With r²SCAN, we obtain for Ga-doped Σ7 (321)[-111] symmetric tilt grain boundary in fcc Al (preferred segregation site, areal solute density 1/1.19 nm⁻²) a d_min(Ga-Al) at the Ga solute of 2.58 Å and a Voronoi polyhedral volume of the Ga solute atom of 16.4 Å³.